With AMSET without the carriers' screening of phonons (r2SCAN's bands fitted to HSE06's, with spin-orbit coupling), we obtain for CuNbW2Te6 (Cmc21) (temperature: 600, bands: hse06, carriers: holes, doping: 19) a Seebeck coefficient with 10¹⁹ holes per cm³ at 600 K by AMSET of 386 μV/K, a peak power factor with holes at 600 K by AMSET of 59.0 μW/(cm K²), a peak power factor with holes at 600 K by AMSET along the best axis of 86.4 μW/(cm K²), a ratio of the best axis's peak power factor with holes at 600 K by AMSET to the worst axis's at that doping of 8.6 and a peak figure of merit with holes at 600 K for an assumed lattice of 1.30.